Within PET-OMAD-S+D3(BJ) (machine-learned potential), MgZn5S6 (space group C222, No. 21) (-1% uniaxial strain parallel to [001]) is found to have an average volume per atom of 19.1 Å³ per atom.